Calculated properties

A complex of substitutional Be on the Al site and substitutional Hf on the Al site in AlN (charge -1, spin 1/2, about C1 symmetry, nucleus: Al with 4 N at 1.88 to 1.92 Å, 3.0 Å from the atom with the most spin) was studied in DFT-HSE06 (remark: the isotropic part lacks core polarization), where its isotropic ²⁷Al hyperfine coupling a equals 2.69 MHz and its axial ²⁷Al hyperfine coupling b (A∥ = a + 2b) equals 6.29 MHz.
Substitutional Re on the Al site in alpha-Al₂O₃ (charge +1, spin 3/2, about C3 symmetry, nucleus: Al with 6 O at 1.85 to 1.98 Å, 3.53 Å from the atom with the most spin, mean of 3 alike) was studied in DFT-HSE06 (remark: the isotropic part lacks core polarization), where its isotropic ²⁷Al hyperfine coupling a equals 3.44 MHz and its axial ²⁷Al hyperfine coupling b (A∥ = a + 2b) equals 0.63 MHz.